First-principles data

Within DD-r2SCAN, a vanadium-for-silicon substitution adjacent to a vacant silicon site in 4H-silicon carbide (Si_h–Si_k site pair, M(q = -1) = 2 μ_B, M(q = -2) = 1 μ_B) (remark: the spin is unsure; a lower electronic state was found; from an extrapolated curve; such barriers missed their lab check, and real ones can be far lower) is found to have a classical thermal barrier for electron capture from the 1D configuration-coordinate model, starting charge state -1 of 0.17 eV.
An aluminum-for-zinc substitution adjacent to the oxygen self-interstitial in monoclinic InGaZnO4 (IGZO) (P2/m) (ordered cation arrangement, net magnetization 0 μB (q = +1), 1 μB (q = 0), local-minimum rather than ground-state structure for q = +1) was studied in HISS (remark: a lower electronic state was found; one charge is never the lowest (negative U); from an extrapolated curve; such barriers missed their lab check, and real ones can be far lower), where its classical thermal barrier for electron capture from the 1D configuration-coordinate model, starting charge state +1 equals 0.52 eV, its Marcus barrier for electron capture in charge state +1 equals 0.36 eV and its Marcus activation energy for hole capture by the defect in charge state 0 equals 0.07 eV.
Within HISS, a palladium-for-zirconium substitution in monoclinic zirconium dioxide (spin state with total moment 0 μB for defect charge 0 and 1 μB for defect charge -1) (remark: the host also self-traps holes; such barriers missed their lab check, and real ones can be far lower) is found to have a ΔEb for hole capture, q = -1 (classical, from potential energy curves along the configuration coordinate) of 0.36 eV and a Marcus activation energy for hole capture by the defect in charge state -1 of 0.28 eV.
Within DD-r2SCAN, a molybdenum-for-cadmium substitution in zinc-blende cadmium telluride (spin state with total moment 3 μB for defect charge +1 and 4 μB for defect charge 0) (remark: from an extrapolated curve; such barriers missed their lab check, and real ones can be far lower) is found to have a classical thermal barrier for electron capture from the 1D configuration-coordinate model, starting charge state +1 of 0.22 eV and a ΔEb for hole capture, q = 0 (classical, from potential energy curves along the configuration coordinate) of 0.38 eV.
A germanium-for-silicon substitution adjacent to a tin-for-silicon substitution in α-quartz silica (spin state with total moment 0 μB for defect charge 0 and 1 μB for defect charge -1) was studied in HISS (remark: the same atoms are lower as another defect; one vibration describes it poorly; such barriers missed their lab check, and real ones can be far lower), where its classical thermal barrier for electron capture from the 1D configuration-coordinate model, starting charge state 0 equals 0.03 eV and its Marcus barrier for electron capture in charge state 0 equals 0.00 eV.
A germanium-for-aluminum substitution adjacent to a vacant oxygen site in corundum (aluminum oxide) (total magnetic moment 0 μB for q = +3 and 1 μB for q = +2, metastable configuration at q = +3) was studied in DD-r2SCAN (remark: one charge is never the lowest (negative U); the pair isn't bound at some charges; such barriers missed their lab check, and real ones can be far lower), where its ΔEb for hole capture, q = +2 (classical, from potential energy curves along the configuration coordinate) equals 0.39 eV and its Marcus activation energy for hole capture by the defect in charge state +2 equals 0.30 eV.
Within r2SCAN, C on O's site next to a vacancy of O in monoclinic HfO2 (P21/c) (on the O site with 4 Hf neighbours at a mean 2.20 Å and the O site with 3 Hf neighbours at a mean 2.08 Å, net spin 0 μB at charge 0 and 1 μB at charge -1) (remark: the host also self-traps holes; such barriers missed their lab check, and real ones can be far lower) is found to have a ΔEb for hole capture, q = -1 (classical, from potential energy curves along the configuration coordinate) of 2.03 eV and a Marcus activation energy for hole capture by the defect in charge state -1 of 1.90 eV.
Within HISS, Re on Ti's site in tetragonal SrTiO3 (I4/mcm) (net spin 1 μB at charge +2 and 2 μB at charge +1) (remark: depends on the cell's size; may include a distortion of the host itself; from an extrapolated curve; such barriers missed their lab check, and real ones can be far lower) is found to have a classical thermal barrier for electron capture from the 1D configuration-coordinate model, starting charge state +2 of 0.04 eV and a ΔEb for hole capture, q = +1 (classical, from potential energy curves along the configuration coordinate) of 0.59 eV.
The indium self-interstitial in ZB indium phosphide (spin state with total moment 0 μB for defect charge +3 and 1 μB for defect charge +2) was studied in r2SCAN (remark: such barriers missed their lab check, and real ones can be far lower), where its classical thermal barrier for electron capture from the 1D configuration-coordinate model, starting charge state +3 equals 0.65 eV, its Marcus barrier for electron capture in charge state +3 equals 0.42 eV, its ΔEb for hole capture, q = +2 (classical, from potential energy curves along the configuration coordinate) equals 0.05 eV and its Marcus activation energy for hole capture by the defect in charge state +2 equals 0.06 eV.
A calcium-for-gallium substitution adjacent to a vacant oxygen site in β-gallium(III) oxide (mean bond lengths 1.91 Å to the 3 Ga neighbours of the O site and 2.00 Å to the 6 O neighbours of the Ga site, net magnetization 1 μB at charge 0 and 0 μB at charge -1, metastable configuration of charge -1) was studied in HSE06 (remark: one charge is never the lowest (negative U); such barriers missed their lab check, and real ones can be far lower), where its classical thermal barrier for electron capture from the 1D configuration-coordinate model, starting charge state 0 equals 0.01 eV and its Marcus barrier for electron capture in charge state 0 equals 0.02 eV.
Within HSE06, a fluorine-for-oxygen substitution in bixbyite scandia (spin state with total moment 0 μB for defect charge +1 and 1 μB for defect charge 0) (remark: from an extrapolated curve; such barriers missed their lab check, and real ones can be far lower) is found to have a classical thermal barrier for electron capture from the 1D configuration-coordinate model, starting charge state +1 of 0.13 eV and a Marcus barrier for electron capture in charge state +1 of 0.14 eV.
Interstitial H in zinc-blende ZnSe (F-43m) (net spin 1 μB at charge 0 and 0 μB at charge -1) was studied in DD-r2SCAN (remark: one charge is never the lowest (negative U); one vibration describes it poorly; such barriers missed their lab check, and real ones can be far lower), where its classical thermal barrier for electron capture from the 1D configuration-coordinate model, starting charge state 0 equals 0.10 eV, its Marcus barrier for electron capture in charge state 0 equals 0.05 eV and its Marcus activation energy for hole capture by the defect in charge state -1 equals 0.04 eV.
Within HSE06, a zinc-for-gallium substitution adjacent to a vacant gallium site in cubic gallium arsenide (spin state with total moment 0 μB for defect charge -2 and 1 μB for defect charge -3) (remark: the same atoms are lower as another defect; the spin is unsure; a lower electronic state was found; the pair isn't bound at some charges; one vibration describes it poorly; such barriers missed their lab check, and real ones can be far lower) is found to have a classical thermal barrier for electron capture from the 1D configuration-coordinate model, starting charge state -2 of 0.03 eV.
A titanium-for-magnesium substitution in rock-salt magnesium oxide (spin state with total moment 1 μB for defect charge +1 and 2 μB for defect charge 0) was studied in DD-r2SCAN (remark: the carrier changes its orbital on the way; from an extrapolated curve; such barriers missed their lab check, and real ones can be far lower), where its classical thermal barrier for electron capture from the 1D configuration-coordinate model, starting charge state +1 equals 0.31 eV.
Within r2SCAN, Al on Ge's site next to N on Ge's site in diamond-cubic Ge (Fd-3m) (net spin 0 μB at charge 0 and 1 μB at charge -1) (remark: one charge is never the lowest (negative U); the carrier changes its orbital on the way; from an extrapolated curve; such barriers missed their lab check, and real ones can be far lower) is found to have a classical thermal barrier for electron capture from the 1D configuration-coordinate model, starting charge state 0 of 0.02 eV.
Within HISS, a beryllium-for-gallium substitution adjacent to a calcium-for-gallium substitution in hexagonal gallium nitride (spin state with total moment 1 μB for defect charge -1 and 0 μB for defect charge -2) (remark: the pair isn't bound at some charges; such barriers missed their lab check, and real ones can be far lower) is found to have a classical thermal barrier for electron capture from the 1D configuration-coordinate model, starting charge state -1 of 0.74 eV, a Marcus barrier for electron capture in charge state -1 of 0.72 eV and a Marcus activation energy for hole capture by the defect in charge state -2 of 0.35 eV.
A magnesium-for-aluminum substitution adjacent to a hydrogen interstitial in wurtzite aluminum nitride (P6_3mc) (spin state with total moment 1 μB for defect charge +1 and 0 μB for defect charge 0) was studied in DD-r2SCAN (remark: from an extrapolated curve; such barriers missed their lab check, and real ones can be far lower), where its ΔEb for hole capture, q = 0 (classical, from potential energy curves along the configuration coordinate) equals 0.01 eV and its Marcus activation energy for hole capture by the defect in charge state 0 equals 0.02 eV.
Within r2SCAN, a vacant oxygen site in ceria (cerium dioxide) (spin state with total moment 0 μB for defect charge +2 and 1 μB for defect charge +1) (remark: depends on the cell's size; such barriers missed their lab check, and real ones can be far lower) is found to have a classical thermal barrier for electron capture from the 1D configuration-coordinate model, starting charge state +2 of 0.02 eV and a Marcus barrier for electron capture in charge state +2 of 0.02 eV.
Sr on Hf's site in HfZrO4 (Pc) (net spin 2 μB at charge +2 and 1 μB at charge +1) was studied in DD-r2SCAN (remark: the same atoms are lower as another defect; the host also self-traps holes; from an extrapolated curve; such barriers missed their lab check, and real ones can be far lower), where its ΔEb for hole capture, q = +1 (classical, from potential energy curves along the configuration coordinate) equals 0.02 eV and its Marcus activation energy for hole capture by the defect in charge state +1 equals 0.03 eV.
A silicon-for-lanthanum substitution in hexagonal lanthana (total magnetic moment 1 μB for q = 0 and 0 μB for q = -1, metastable configuration at q = 0) was studied in DD-r2SCAN (remark: one charge is never the lowest (negative U); the host also self-traps holes; such barriers missed their lab check, and real ones can be far lower), where its ΔEb for hole capture, q = -1 (classical, from potential energy curves along the configuration coordinate) equals 1.66 eV and its Marcus activation energy for hole capture by the defect in charge state -1 equals 1.45 eV.
Al on Ti's site in anatase TiO2 (I41/amd) (net spin 2 μB at charge +1 and 1 μB at charge 0) was studied in HSE06 (remark: the same atoms are lower as another defect; the host also self-traps holes; from an extrapolated curve; such barriers missed their lab check, and real ones can be far lower), where its ΔEb for hole capture, q = 0 (classical, from potential energy curves along the configuration coordinate) equals 0.05 eV and its Marcus activation energy for hole capture by the defect in charge state 0 equals 0.07 eV.
A nitrogen-for-oxygen substitution in cubic yttria (Ia-3) (spin state with total moment 1 μB for defect charge 0 and 0 μB for defect charge -1) was studied in HISS (remark: such barriers missed their lab check, and real ones can be far lower), where its classical thermal barrier for electron capture from the 1D configuration-coordinate model, starting charge state 0 equals 0.97 eV and its Marcus barrier for electron capture in charge state 0 equals 0.94 eV.
Within HSE06, a tin-for-zinc substitution adjacent to a hydrogen interstitial in zincite (zinc oxide) (total magnetic moment 0 μB for q = +3 and 1 μB for q = +2, metastable configuration at q = +3) (remark: one charge is never the lowest (negative U); the pair isn't bound at some charges; one vibration describes it poorly; from an extrapolated curve; such barriers missed their lab check, and real ones can be far lower) is found to have a classical thermal barrier for electron capture from the 1D configuration-coordinate model, starting charge state +3 of 0.01 eV.
A carbon substitutional adjacent to a nitrogen substitutional in diamond cubic silicon (Fd-3m) (spin state with total moment 1 μB for defect charge 0 and 0 μB for defect charge -1) was studied in DD-r2SCAN (remark: from an extrapolated curve; such barriers missed their lab check, and real ones can be far lower), where its ΔEb for hole capture, q = -1 (classical, from potential energy curves along the configuration coordinate) equals 0.56 eV.
A hydrogen interstitial in tungstenite (tungsten disulfide) (P6_3/mmc) (total magnetic moment 0 μB for q = +1 and 1 μB for q = 0, metastable configuration at q = +1) was studied in r2SCAN (remark: one vibration describes it poorly; such barriers missed their lab check, and real ones can be far lower), where its ΔEb for hole capture, q = 0 (classical, from potential energy curves along the configuration coordinate) equals 0.03 eV.
Within HSE06, a chlorine substitutional in cubic diamond (carbon) (spin state with total moment 3 μB for defect charge 0 and 2 μB for defect charge -1) (remark: the spin is unsure; from an extrapolated curve; such barriers missed their lab check, and real ones can be far lower) is found to have a classical thermal barrier for electron capture from the 1D configuration-coordinate model, starting charge state 0 of 0.41 eV.
A rhenium-for-tungsten substitution in 2H-tungsten diselenide (spin state with total moment 1 μB for defect charge 0 and 0 μB for defect charge -1) was studied in DD-r2SCAN (remark: such barriers missed their lab check, and real ones can be far lower), where its classical thermal barrier for electron capture from the 1D configuration-coordinate model, starting charge state 0 equals 0.02 eV, its Marcus barrier for electron capture in charge state 0 equals 0.02 eV and its Marcus activation energy for hole capture by the defect in charge state -1 equals 2.37 eV.
Within DD-r2SCAN, a nitrogen-for-oxygen substitution in zircon-type ZrSiO4 (total magnetic moment 1 μB for q = +2 and 0 μB for q = +1, metastable configuration at q = +1) (remark: one charge is never the lowest (negative U); the same atoms are lower as another defect; such barriers missed their lab check, and real ones can be far lower) is found to have a ΔEb for hole capture, q = +1 (classical, from potential energy curves along the configuration coordinate) of 0.18 eV and a Marcus activation energy for hole capture by the defect in charge state +1 of 0.15 eV.
A vacancy of As in zinc-blende AlAs (F-43m) (net spin 1 μB at charge +2 and 0 μB at charge +1) was studied in HISS (remark: one charge is never the lowest (negative U); such barriers missed their lab check, and real ones can be far lower), where its ΔEb for hole capture, q = +1 (classical, from potential energy curves along the configuration coordinate) equals 0.02 eV and its Marcus activation energy for hole capture by the defect in charge state +1 equals 0.01 eV.
A hafnium-for-germanium substitution in alpha-quartz germania (spin state with total moment 1 μB for defect charge +1 and 0 μB for defect charge 0) was studied in HISS (remark: from an extrapolated curve; such barriers missed their lab check, and real ones can be far lower), where its ΔEb for hole capture, q = 0 (classical, from potential energy curves along the configuration coordinate) equals 0.06 eV and its Marcus activation energy for hole capture by the defect in charge state 0 equals 0.07 eV.
Within DD-r2SCAN, an arsenic-for-oxygen substitution in bixbyite indium(III) oxide (Ia-3) (spin state with total moment 1 μB for defect charge +2 and 0 μB for defect charge +1) (remark: it has rearranged away from the named sites; one charge is never the lowest (negative U); the host also self-traps holes; from an extrapolated curve; such barriers missed their lab check, and real ones can be far lower) is found to have a ΔEb for hole capture, q = +1 (classical, from potential energy curves along the configuration coordinate) of 0.55 eV.
C on N's site next to interstitial H in β-Si3N4 (P63/m) (on the N site with 3 Si neighbours at a mean 1.74 Å, net spin 1 μB at charge -1 and 0 μB at charge -2, in a metastable form at charge -2) was studied in r2SCAN (remark: one charge is never the lowest (negative U); the pair isn't bound at some charges; such barriers missed their lab check, and real ones can be far lower), where its classical thermal barrier for electron capture from the 1D configuration-coordinate model, starting charge state -1 equals 0.33 eV.